* iodine-doped CdTe (F-43m) with a dopant concentration of 4.5×10²⁰ atoms/cm³ (3.12% of the tellurium replaced), periodically repeated neutral impurity, at the pure host's r2SCAN+rVV10 lattice constants, SOC not included: TASK on r²SCAN geometries (remark: not checked against measurements) ratio of doped to pristine band group velocity at the Fermi level, with supercell folding corrected for 0.99, unfolded spectral weight at the Fermi wave vector kF 98 %, I-projected weight of the band at EF 1.3 %, projected weight of the undoped band on the atom to be replaced, at the Fermi surface 1.5 %
* Ir (space group #225), cleavage fracture on a (111) plane decorated with Fe_Ir substitutional defects, 1 Fe per 4 primitive in-plane unit cells (planar density 3.91 × 10¹⁴ cm⁻²), electrically neutral cell, fracture plane between layers initially 2.22 Å apart: PBEsol on rescaled r²SCAN geometries (remark: not checked against measurements) Griffith work of fracture after relaxation (both fracture surfaces together) 5.39 J/m^2
* α-quartz SiO2 (space group P3221), Mg on Si's site next to interstitial Li, charge 0, spin 1/2, about C1 symmetry, nucleus: Mg with 4 O at 1.83 to 1.99 Å and 1 Li at 2.60 Å, part of the defect, 1.99 Å from the atom with the most spin: DD-PBE0 on HSE06 geometries e²qQ/h for ²⁵Mg -16.6 MHz, atomic spin population (Voronoi partitioning) -0.002 electrons
* adsorption structure of TiF₄ on unterminated cubic TaN(100), distorted, non-dissociative adsorption, θ = 0.65 nm⁻²: r²SCAN+rVV10 (remark: the thin slab distorts; the surface is metastable, as it has a lower form) d_min(F_ads-Ta_surf) 2.11 angstrom, d_min(Ti_ads-N_surf) 2.03 angstrom, largest change in Ti–F bond distance upon adsorption 0.263 angstrom